Simulation summary

BaSr3Cd4In4 (Pm) by r2SCAN → mean first-shell distance ⟨R⟩ for the Cd site 3.013 Å